Task: estimate the MS2 result for Si7C (Pmm2).
Answer: theoretical band gap 0.00 eV